Simulation summary

According to r²SCAN+rVV10, polar orthorhombic (Pca21) HfO2 with Sc on 12.5% of the cation sites and W on 6.25% of the cation sites (stress-free, one quasi-random Hf26Sc4W2O64 cell) has an effective coordination number of Sc of 6.5, a mean bond length of Sc of 2.150 Å, an effective coordination number of Hf of 6.7, a mean bond length of Hf of 2.125 Å, an effective coordination number of W of 5.9 and a mean bond length of W of 1.946 Å.